Bi adatom on a free-standing 1H-WSe2 monolayer with a nearest-neighbour Se divacancy in the top layer by rev-vdW-DF2 on r2SCAN+rVV10 geometries (remark: the same calculation in r2SCAN+rVV10 missed its lab check) => adsorption energy at the most stable site, relative to the isolated atom (positive = bound) 3.09 eV, E_TS (through-sheet penetration, free atom = 0) 3.31 eV, most favourable site energy, adatom on the perfect sheet taken as zero -2.76 eV, relative energy of the pass-through transition state (zero: adatom on pristine sheet) 3.64 eV